C₂₀H₃₀Li₂N₂O₁₂ [P1̄, triclinic] | r²SCAN+rVV10 | mean atoms-in-molecules (AIM) basin volume for Li: 3.1 Å^3 | mean atoms-in-molecules (AIM) basin volume for C: 10.3 Å^3 | mean atoms-in-molecules (AIM) basin volume for O: 18.5 Å^3 | mean atoms-in-molecules (AIM) basin volume for N: 12.2 Å^3 | mean atoms-in-molecules (AIM) basin volume for H: 3.8 Å^3